Computed values

Task: estimate the rev-vdW-DF2 result for the band of the Si-B stretch of BH3 bonded to Si (mixed with the motion of the slab's own bonds; one mode per cell) at the reacting site after the step B2H6(g) → BH3* + BH3(g) (at an adatom and the nearest rest atom (bare Si and bare Si)) on clean Si(111)-2×2 with adatoms (1.5 nm² per periodic cell) (remark: the product may have lower forms).
Answer: mean length of the stretching bonds 2.025 Å

Task: estimate the rev-vdW-DF2 result for the band of the Si-O stretch of OH bonded to Si (mixed with the motion of the slab's own bonds; the higher in wavenumber of 2 such; one mode per cell) at the reacting site before the step O-H* + SiMe3Cl → O-SiMe2Cl* + CH4 on amorphous SiO2 with 4.1 OH per nm² (1.5 nm² cell) (remark: one small patch, and a learned potential made the glass).
Answer: mean length of the stretching bonds 1.634 Å

Task: estimate the DFT (PBEsol) result for the band of the Si-N stretch of NH2 bonded to Si (mixed with the motion of the slab's own bonds; 2 modes per cell) at the reacting site before the step N-H* + SiMe2(NMe2)2 → N-SiMe(NMe2)2* + CH4 on β-Si$_{3}$N$_{4}$(0001) surface terminated with 6.0 NH$_{2}$ and 6.0 NH per nm² (1.5 nm² per periodic cell).
Answer: mean length of the stretching bonds 1.732 Å